We ran r²SCAN on KTlCu2Br2Cl2 (space group C2, no. 5) and found that its density is 4.306 g/cm³, its mean distance to the nearest neighbour is 2.439 Å, its lattice constant a is 10.82 Å, its lattice constant b is 7.908 Å, its lattice constant c is 7.657 Å and its β of the conventional cell is 135.0 °.
When NaAgLiRhH6 (space group F-43m, no. 216) is calculated with RPA@r²SCAN (remark: doubtful: the cell and its end members may not have kept one structure), the energy of mixing from Na2LiRhH6 and Ag2LiRhH6 in the Fm-3m structure is 0.793 meV/atom.